Compound; Space group; Theory; Remark; K/G; v_l [km/s]; Speed of sound (transverse waves) [km/s]; Mean sound velocity v_m [km/s]; Debye temperature (Θ_D) [K]; Lower limit of lattice thermal conductivity [W/(m K)]
Pd2Te; Pnma; r2SCAN meta-GGA; metallic, and in good metals electrons carry most of the heat; 6.38; 3.68; 1.32; 1.50; 168; 0.49
CuPd2Nb; I4/mmm; r2SCAN meta-GGA; metallic, and in good metals electrons carry most of the heat; 2.95; 5.31; 2.57; 2.88; 351; 0.97
ZnCuLaAs2; P3m1; r2SCAN meta-GGA; -; 3.92; 4.04; 1.76; 1.99; 215; 0.55
HgCu2SiTe2S2; C2; r2SCAN meta-GGA; -; 2.42; 4.05; 2.09; 2.34; 244; 0.56
ZnCu2SiSeS3; Cm; r2SCAN meta-GGA; -; 2.29; 5.48; 2.88; 3.22; 361; 0.89
Zn4Pt2Ba3; C2/m; r2SCAN meta-GGA; metallic, and in good metals electrons carry most of the heat; 3.49; 2.81; 1.28; 1.44; 144; 0.33
InPt4Pr; F-43m; r2SCAN meta-GGA; metallic, and in good metals electrons carry most of the heat; 3.28; 3.93; 1.83; 2.06; 231; 0.60
Zn8TiMg3; P3m1; r2SCAN meta-GGA; metallic, and in good metals electrons carry most of the heat; 1.63; 5.16; 3.00; 3.32; 395; 0.99